Calculated properties

crystal; space group; case; method; remark; result
wurtzite gallium nitride; P63mc, hexagonal; boron–nitrogen complex (B_Ga–N_i), charge -1, Cs symmetry, local vibrational mode: the 3rd highest of 10, shared by the defect's N and B; DFT-r2SCAN; -; "harmonic vibrational frequency shift on substituting ¹⁰B for the defect's ¹¹B 12.4 cm⁻¹; change in harmonic vibrational frequency on ¹⁵N labelling of the ¹⁴N atom of the defect -6.0 cm⁻¹"
4H-silicon carbide; -; magnesium–fluorine complex (Mg_Si–F_i), 4H polytype, charge -1, C1 but nearly Cs symmetry, local vibrational mode: the 5th highest of 6 found about its light atoms, mostly of atoms other than the defect's F and Mg, in a phonon gap; DFT-r2SCAN; "its lab check passed, but had no case like this; the structure changed as it relaxed; further local modes may be missing"; "change in harmonic vibrational wavenumber when magnesium-26 replaces magnesium-24 in the defect center -2.4 cm⁻¹; harmonic wavenumber shift on replacing ¹²C with ¹³C at a neighboring site 2.03 Å from the defect Mg atom -6.9 cm⁻¹"
alpha-quartz germanium dioxide; -; aluminum–phosphorus complex (Al_Ge–P_Ge), charge 0, C1 symmetry, local vibrational mode: the 4th highest of 12, mainly a stretch of O-P; DFT-r2SCAN; "its lab check passed, but had no case like this; may lie within the host's longitudinal optical band"; ¹⁶O → ¹⁸O isotope shift of the harmonic frequency for an O atom 1.56 Å from the defect P atom -35.7 cm⁻¹
HZO; Pc, monoclinic; carbon–silicon complex (C_O–Si_Hf), polar orthorhombic phase, Hf and Zr in alternate (001) planes, charge +2, at a 4-fold site of O, C1 symmetry, local vibrational mode: the 2nd highest of 3, mainly a stretch of O-Si; DFT-r2SCAN; "its lab check passed, but had no case like this; may lie within the host's longitudinal optical band"; "harmonic vibrational frequency shift on substituting ¹³C for the defect's ¹²C -0.9 cm⁻¹; isotopic shift Δν in the harmonic approximation (³⁰Si relative to ²⁸Si at the Si atom of the defect) -5.6 cm⁻¹; ¹⁶O → ¹⁸O isotope shift of the harmonic frequency for an O atom 1.69 Å from the defect Si atom -19.5 cm⁻¹"
zinc-blende gallium arsenide; -; nitrogen–sulfur complex (N_As–S_As), charge +1, Cs symmetry, local vibrational mode: the highest of 3; DFT-r2SCAN; the cell may be too small; change in harmonic vibrational frequency on ¹⁵N labelling of the ¹⁴N atom of the defect -15.0 cm⁻¹
alpha-germanium; -; carbon–nitrogen complex (C_Ge–N_Ge), at the measured lattice, charge 0, C3v symmetry, local vibrational mode: the 2nd highest of 3, 2-fold degenerate; DFT-r2SCAN; the cell may be too small; change in harmonic vibrational frequency on ¹⁵N labelling of the ¹⁴N atom of the defect -17.4 cm⁻¹